Computed values

DFT (r2SCAN) run on SnAgCuBaS3Se in No. 1 (remark: doubtful: the cell and its end members may not have kept one structure) finished: energy of mixing from BaAg2SnS3Se and BaCu2SnS3Se in the P1 structure = 4.419 meV/atom